When InN (wurtzite, P63mc) is measured, the electron mobility is 3200 cm²/(V s) (298 K, low doping). When unstrained InN (wurtzite, P63mc) is measured, the hole mobility is 30 cm²/(V s) (300 K). Calculations on w-indium mononitride (+1.2% biaxial strain parallel to (0001)) with PBEsol on HSE06 bands with spin–orbit coupling yield a directionally averaged electron mobility at 300 K of 5063 cm²/Vs, a directionally averaged electron mobility in the plane of the applied strain at T = 300 K of 5484 cm²/Vs, an electron mobility perpendicular to the strained plane at 300 K of 4221 cm²/Vs, an isotropically averaged hole mobility (T = 300 K) of 53.81 cm²/Vs and a μ<sub>h</sub>,⊥ (⊥ to strained plane, T = 300 K) of 69.52 cm²/Vs.

With PBEsol on HSE06 bands with spin–orbit coupling, we obtain for MgHgS<sub>2</sub> (space group P-4m2, no. 115) (-3% axial strain in the [001] direction) (remark: doubtful) a directionally averaged electron mobility at 300 K of 216.5 cm²/Vs, a longitudinal electron mobility (parallel to stress, 300 K) of 212.2 cm²/Vs and an electron mobility μ<sub>e</sub> at 300 K averaged over directions normal to the stress axis of 218.6 cm²/Vs.

Calculations on zinc-blende SiGe (-0.5% biaxial strain parallel to (001)) with PBEsol on HSE06 bands with spin–orbit coupling yield a directionally averaged electron mobility at 300 K of 1075 cm²/Vs, a directionally averaged electron mobility in the plane of the applied strain at T = 300 K of 867.6 cm²/Vs, an electron mobility perpendicular to the strained plane at 300 K of 1491 cm²/Vs, an isotropically averaged hole mobility (T = 300 K) of 1908 cm²/Vs, a ⟨μ<sub>h</sub>⟩ in the strained plane (300 K) of 2035 cm²/Vs and a μ<sub>h</sub>,⊥ (⊥ to strained plane, T = 300 K) of 1653 cm²/Vs.

Calculations on InGaN<sub>2</sub> (space group P-4m2, no. 115) (+1% biaxial strain parallel to (110)) with PBEsol on HSE06 bands with spin–orbit coupling yield a directionally averaged electron mobility at 300 K of 2925 cm²/Vs, a directionally averaged electron mobility in the plane of the applied strain at T = 300 K of 2833 cm²/Vs, an electron mobility perpendicular to the strained plane at 300 K of 3109 cm²/Vs, an isotropically averaged hole mobility (T = 300 K) of 162.6 cm²/Vs, a ⟨μ<sub>h</sub>⟩ in the strained plane (300 K) of 119.4 cm²/Vs and a μ<sub>h</sub>,⊥ (⊥ to strained plane, T = 300 K) of 249.2 cm²/Vs.